Computed values

Q: What does transition-state theory on r2SCAN+rVV10 (no better than guessing on published processes) give for the initial uptake of tetrakis(ethylmethylamido)hafnium with no inhibitor on Si(100)-(2×1), with one NH2 and one H on each dimer, and every NH2 on the same side of the row versus amorphous SiO2 with 4.1 OH per nm² (at 10 Pa precursor) (remark: this method missed its lab check on sticking probabilities; first steps on ideal surfaces, not a film's selectivity; one patch of a glass that a learned potential made; the slab has a lower form; this approach missed its lab check on selectivity; uptake on SiO2 may be too high)?
A: The log10[r(nitrided Si)/r(SiO$_2$)] at 150 °C is -1.3, the log10[r(nitrided Si)/r(SiO$_2$)] at 250 °C is -2.8 and the log10[r(nitrided Si)/r(SiO$_2$)] at 350 °C is -3.7.